r²SCAN run on Mg5ZnO6 (P-4m2), at 1.5 GPa finished: computed direct gap Eg,dir = 2.889 eV
PBEsol+D3 run on Cs₂Hg₂Br₂ICl₃ (Pm) finished: conduction-band effective mass = 0.46 m_0